Computed values

crystal; system; theory; remark; E_B(W 4f7/2) (E_F = 0, calibrated to one experimental line) [eV]; ΔE_B(W 4f7/2) relative to the substrate line [eV]
clean W(110) surface; "surface W atom (bonded to 10 W, and to Mg of the adsorbate; 0.1 Å below the adsorbate-free surface's top heavy atom; one of 2 alike) beside intact adsorbed MgCp2, adsorption density 0.88 nm⁻²"; PBEsol ΔSCF on r²SCAN+rVV10 geometries; "its lab check passed, but had no case like this; partly dissociated, with a bond stretched by over 18%"; 30.92; -0.47